DFT results

At the CCSD(T)//ωB97X-D3(BJ) level, the gas-phase dissociative electron attachment e⁻ + tBuBr → tBu + Br⁻ (parent molecule: tert-butyl bromide) (remark: not checked against measurements) shows a thermochemical threshold energy at 0 K of -0.28 eV.
According to ωB97M-V//ωB97X-D3(BJ), the gas-phase dissociative electron attachment e⁻ + CoOI2 → CoOI + I⁻ (remark: not checked against measurements; a ground state's spin is unsure) has a thermochemical threshold energy at 0 K of -2.32 eV.
At the CCSD(T)//ωB97X-D3(BJ) level, the gas-phase dissociative electron attachment e⁻ + InCpMe → InCp + CH3⁻ (remark: not checked against measurements) shows a thermochemical threshold energy at 0 K of 0.09 eV.
According to ωB97M-V//ωB97X-D3(BJ), the CO⁺ + RuCl + 2e⁻ fragmentation channel of gas-phase RuCl(CO) under electron impact (remark: not checked against measurements; a ground state's spin is unsure) has a thermochemical threshold energy at 0 K of 15.75 eV.
At the PBE0-D3(BJ)//ωB97X-D3(BJ) level, the gas-phase dissociative ionization e⁻ + SnMe2(tBu) → SnMe(tBu) + CH3⁺ + 2 e⁻ (remark: not checked against measurements) shows a thermochemical threshold energy at 0 K of 11.75 eV.
According to ωB97M-V//ωB97X-D3(BJ), the gas-phase dissociative electron attachment e⁻ + AlH3(NMe3) → AlH2(NMe3) + H⁻ (remark: not checked against measurements) has a thermochemical threshold energy at 0 K of 3.11 eV.
According to B2GP-PLYP-D3(BJ)//ωB97X-D3(BJ), the gas-phase dissociative electron attachment e⁻ + Sn(hmds) → Sn⁻ + hmds (hmds: bis(trimethylsilyl)amido) (remark: not checked against measurements) has a thermochemical threshold energy at 0 K of 2.32 eV.
According to r²SCAN-D4//ωB97X-D3(BJ), the gas-phase DEA channel Si(OH)4 + e⁻ → Si(OH)3⁻ + OH (remark: not checked against measurements) has a thermochemical threshold energy at 0 K of 4.51 eV.
At the CCSD(T)//ωB97X-D3(BJ) level, the gas-phase ion-pair formation e⁻ + BCl(OMe) → BCl⁻ + OCH3⁺ (rearranged) + e⁻ (remark: not checked against measurements) shows a thermochemical threshold energy at 0 K of 11.29 eV.
At the ωB97M-V//ωB97X-D3(BJ) level, Te(SH)⁻ formation by electron attachment to gas-phase TeCl(SH) with loss of a neutral chlorine atom (remark: not checked against measurements) shows a thermochemical threshold energy at 0 K of 0.57 eV.
At the PBE0-D3(BJ)//ωB97X-D3(BJ) level, the gas-phase dissociative electron attachment e⁻ + SiCpH3 → SiH3⁻ + Cp (remark: not checked against measurements) shows a thermochemical threshold energy at 0 K of 1.55 eV.
According to B2GP-PLYP-D3(BJ)//ωB97X-D3(BJ), the gas-phase ion-pair formation e⁻ + ZnMe(SiCl3) → ZnMe⁺ + SiCl3⁻ + e⁻ (remark: not checked against measurements) has a thermochemical threshold energy at 0 K of 7.46 eV.